Q: What does r²SCAN give for the (01$\bar{1}$2) surface plane of trigonal NiPd$_{4}$ in P$\bar{3}$m1?
A: The γ$_{surf}$ is 1.61 J/m^2.

Q: What does r²SCAN give for the (213) surface plane of tetragonal SrCoGe in I4$_{1}$md?
A: The γ$_{surf}$ is 0.88 J/m^2.

Q: What does r2SCAN+rVV10 give for the (001) surface plane of orthorhombic RbHg$_{2}$Cd$_{2}$As$_{3}$ in Pmmm?
A: The γ$_{surf}$ is 0.30 J/m^2.

Task: estimate the r²SCAN result for the (010) surface plane of triclinic Cs$_{5}$CBr$_{4}$ in P$\bar{1}$.
Answer: γ$_{surf}$ 0.16 J/m^2

Task: estimate the r²SCAN result for the (113) surface plane of tetragonal PtThO in P4/nmm.
Answer: γ$_{surf}$ 1.30 J/m^2

Task: estimate the r²SCAN result for the (001) surface plane of tetragonal copper manganese arsenide in P4/nmm.
Answer: γ$_{surf}$ 0.81 J/m^2

Q: What does r²SCAN give for the (111) surface plane of tetragonal BaAl$_{2}$I$_{8}$ in P$\bar{4}$n2?
A: The γ$_{surf}$ is 0.07 J/m^2.

Q: What does r²SCAN give for the (140) surface of V2P in Amm2?
A: The γ$_{surf}$ is 2.34 J/m^2.